DFT results

We ran r2SCAN-L on FeP₂Ru in P2₁/m, monoclinic (+1% equibiaxial strain in (001), other strain components zero) and found that its calculated band gap is 0.00 eV. When Pd2PtNi9 in P4/mmm (on the lattice of Fe2PtNi9) is calculated with LDA (VWN), the density of states within about 0.4 eV of the Fermi level is 1.550 states/eV per atom, the spin polarisation near the Fermi level is -45.36 % and the largest spin moment on one atom is 0.646 μB. When Al₃As₇GaInY₂ in Cm, monoclinic is calculated with PBEsol, the hole mass (harmonic mean over directions) is 0.826 m_e. When Ba₂GaMg₆Si₂ in Cm, monoclinic is calculated with r2SCAN, the density is 3.127 g/cm³, the mean distance to the nearest neighbour is 2.873 Å, the lattice constant a is 16.95 Å, the lattice constant b is 9.287 Å, the lattice constant c is 8.493 Å and the β of the conventional cell is 119.8 °.